Simulation summary

Compound & Symmetry & System & Functional & Remark & Result & observed \\
\hline
Hf1 N2 Zr1 & #123 & - & DFT-PBEsol & - & volume 12 Å^3/atom & - \\
α-VIr & - & - & HSEsol & without LO-TO splitting & maximum zone-center phonon frequency (no LO-TO splitting) 400 cm-1 & - \\
Au1 Mg2 Rh1 & #225 & on the lattice of Mg2AuAg & DFT-HSE06 & - & density of states within about 0.2 eV of the Fermi energy 0.434 states/eV per atom; average Fermi velocity 6.925 10⁵ m/s & - \\
scandium sesquisulfide & #70 & - & DFT-PBEsol & - & formation enthalpy -2.0 eV/atom & formation enthalpy = -1171.5 kJ/mol, or -2.4284 eV/atom (298 K) \\
molybdenum trisulphide & #74 & - & DFT-PBEsol & - & softest optical mode frequency at q = 0 (negative if unstable) -137.2 cm-1 & - \\
Be1 Br3 K1 & #36 & - & DFT-r2SCAN & - & volume 31 Å^3/atom & - \\
Cs1 F4 Tl1 Zn1 & #107 & - & WC & - & volume 18 Å^3/atom & - \\
zinc-blende cadmium telluride & - & +3% uniaxial strain along [110] & PBEsol+D3(BJ) & - & calculated smallest direct gap 0.651 eV & unstrained CdTe (zinc blende, F-43m): band gap = 1.5 eV \\
CuTi2As3 & P-4m2 & - & DFT-r2SCAN & - & softest optical mode frequency at q = 0 (negative if unstable) 81.31 cm-1 & - \\
In1 Rb2 Sb1 Te4 & #10 & on the lattice of Rb2YSbTe4 & DFT-PBEsol & without LO-TO splitting & maximum zone-center phonon frequency (no LO-TO splitting) 152 cm-1 & - \\
Cu1 Rh1 Te4 & #10 & at 8 GPa & MACE-MPA-0 (machine-learned potential) & - & softest optical mode frequency at q = 0 (negative if unstable) 73.28 cm-1 & - \\
Al1 Pd4 Zn3 & #139 & - & DFT-r2SCAN & - & density of states within about 0.2 eV of the Fermi energy 0.345 states/eV per atom & - \\
Ba1 Ca3 Si8 & #155 & - & DFT-HSE06 & - & shear modulus (VRH average) 29.94 GPa; Young's modulus E in the Hill approximation 77.88 GPa; ω_max(Γ) of the simulation cell 448.0 cm-1; ΔE_mix vs. P4332 BaSi2 and P4332 CaSi2 7.290 meV atom⁻¹; Hill-averaged Poisson ratio 0.301; longitudinal acoustic velocity (polycrystalline average) 5.943 km s⁻¹ & - \\
lithium tetraselenophosphate & #121 & - & DFT-r2SCAN & - & calculated E_g 2.3 eV & - \\
MgSO4 & Cmcm & at 2.5 GPa & DFT-PBEsol & - & shear modulus (VRH average) 55.69 GPa; Young's modulus E in the Hill approximation 136.7 GPa; Hill-averaged Poisson ratio 0.227; longitudinal acoustic velocity (polycrystalline average) 7.140 km s⁻¹; transverse sound velocity v_t of the polycrystalline aggregate 4.242 km s⁻¹ & - \\
Hg1 Se1 Sn1 & #67 & +2% biaxial strain in the (001) plane, other dimensions held & r²SCAN+rVV10 & - & mean nearest-neighbour distance 2.836 angstrom; shortest center-to-vertex distance in the Hg coordination polyhedron 3.015 angstrom; largest Hg–ligand distance in the first coordination shell 3.523 angstrom & - \\